compound & symmetry & theory & remark & total-energy difference E − E_R3c [meV atom⁻¹] \\
\hline
LiTaO$_3$ & P4/mbm, #127 & DFT (r2SCAN) & doubtful: it includes the strain energy of another functional's geometry & 94.91 \\
ilmenite-type ZnGeO$_3$ & - & DFT (r2SCAN) & - & -63.56 \\
LiNbO$_3$ & Pnma, #62 & DFT-PBEsol & doubtful: it includes the strain energy of another functional's geometry & 83.90 \\
TiRuO3 & Cc & DFT-PBE & - & -1.82 \\
BiAlO3 & P4mm & PBE+D3(BJ) & - & 11.49 \\